Sc6Bi2P [P-62m, hexagonal] | PBEsol | reflectance at 589 nm 37.05 % | refractive index at 589 nm 2.632 | extinction coefficient at 589 nm 1.880 | refractive index at 193 nm 1.119 | extinction coefficient at 193 nm 2.184